According to rev-vdW-DF2, the band of the twist of CH2 bonded to C and N (mixed with the twist of CH2 bonded to two C; the lower in wavenumber of 2 such; one mode per cell) at the reacting site after the step O-H* + SiMe3(NC4H8) → O-SiMe2(NC4H8)* + CH4 on low-cristobalite SiO2(101) (single-silanol coverage: 4.9 nm⁻²) (1.6 nm² cell) (remark: not checked against measurements; the product may have lower forms) has a per-cell infrared absorption intensity for light polarized normal to the surface of 1.0 km/mol.